First-principles data

According to PBE, orthorhombic ordered CrHf0.5Zr0.5N2 in Cmmm, no. 65 has a longest distance from Zr to its first shell of neighbours of 2.233 Å. At the PBEsol level, orthorhombic ordered Zr0.25Ti0.75O2 in C222, no. 21 shows a longest distance from Zr to its first shell of neighbours of 2.111 Å. At the PBEsol level, Zr4Cu4HgGe in Cmmm (-1% biaxial strain in the (010) plane) shows a longest distance from Zr to its first shell of neighbours of 3.267 Å and a strain normal to the (010) plane of 0.924 %. At the PBE+D3(BJ) level, Zr2Br3Cl5 in P1 (+1% biaxial strain in the (001) plane) shows a longest distance from Zr to its first shell of neighbours of 2.821 Å and a strain normal to the (001) plane of -0.775 %.